DFT-r2SCAN run on Mg2Ir3Zn3 [Amm2] finished: 450 nm reflectance = 48 %, 550 nm reflectance = 52 %, 633 nm reflectance = 54 %, 650 nm reflectance = 55 %
DFT-r2SCAN run on O6 Rh1 Sc3 [R-3, No. 148] finished: m_n* parallel to the (001) plane = 3.4 m0, electron m* (∥ c) = 3.2 m0
DFT-r2SCAN run on Mg1 Sn5 [C2/m, No. 12] finished: ρλ along the worst axis = 11.5 ×10⁻¹⁶ Ω m²
DFT-r2SCAN run on Cu1 Ga1 Pd1 Zr1 [F-43m, No. 216] finished: Zr 4d orbital occupancy per atom = 3.1, occupied Zr 4d band center relative to the Fermi level = -2.60 eV, Pd 4d orbital occupancy per atom = 9.2, occupied Pd 4d band center relative to the Fermi level = -3.76 eV, Cu 3d orbital occupancy per atom = 9.7, occupied Cu 3d band center relative to the Fermi level = -3.27 eV